Calculated properties

YMgCo2Ni2 (Imm2) was studied in r2SCAN+rVV10, where its maximum local magnetic moment equals 1.62 μB, its μ_0M_s equals 0.46 T, its abs(P(E_F)) equals 13 % and its energy by which FM order is favored over the best competing order equals 33 meV per magnetic atom.
Within r²SCAN, Zn2ScSbO6 (R3) is found to have a bulk modulus B of 167 GPa.